Computed values

| crystal | space group | functional | remark | energy of mixing from PbSe and PbS in the Fm-3m structure [meV/atom] |
|---|---|---|---|---|
| Pb4SeS3 | Pm-3m, no. 221 | SCAN | doubtful: it includes the strain energy of another functional's geometry | 9.842 |